Calculations on the (11-20) surface of Si5CGe4 [R3m] (5.6 Å film) with LDA yield a density of states within about 0.2 eV of the Fermi level of 0.330 states/eV per atom.
With r²SCAN, we obtain for alpha-WP2 (100) (11.2 Å film) a density of states within about 0.2 eV of the Fermi level of 0.431 states/eV per atom.
Calculations on the (110) surface of FeTi2S4 [C2/m] (9.5 Å film) with RPBE (remark: doubtful) yield a density of states within about 0.2 eV of the Fermi level of 0.678 states/eV per atom.
With LDA, we obtain for MoAs [P6_3/mmc] a density of states within about 0.2 eV of the Fermi level of 0.486 states/eV per atom.
With WC, we obtain for a film, in (100) orientation, of ordered NiGe0.5Si0.5 (about 9 Å thick) a density of states within about 0.2 eV of the Fermi level of 0.377 states/eV per atom.
Calculations on NbWSe4 [Cm] with LDA yield a density of states within about 0.2 eV of the Fermi level of 0.503 states/eV per atom.
Calculations on CrZn2Te3 [Imm2] with GGA-PBE yield a density of states within about 0.2 eV of the Fermi level of 0.422 states/eV per atom, a spin polarisation near the Fermi level of 100 % and a largest spin moment on one atom of 3.628 μB.
Calculations on the (110) surface of WMoN2 [I4mm] (6.0 Å film) with GGA-PBE yield a density of states within about 0.2 eV of the Fermi level of 0.341 states/eV per atom.
With GGA-PBE, we obtain for MnFe3 [Cmmm] a density of states within about 0.2 eV of the Fermi level of 1.028 states/eV per atom, a mean Fermi velocity of 3.012 10⁵ m/s, a spin polarisation near the Fermi level of 46.04 % and a largest spin moment on one atom of 2.296 μB.
With WC, we obtain for HfTa2Si6 (001) [C222] (6.6 Å film) a density of states within about 0.2 eV of the Fermi level of 0.926 states/eV per atom.
Calculations on ordered Hf0.5Ti0.5Si2 (110) [F222] (8.4 Å film) with GGA-PBEsol yield a density of states within about 0.2 eV of the Fermi level of 0.611 states/eV per atom.
With LDA (VWN), we obtain for a two-dimensional crystal of VS2 [P-3m1] (1 layer) a density of states within about 0.2 eV of the Fermi level of 0.782 states/eV per atom.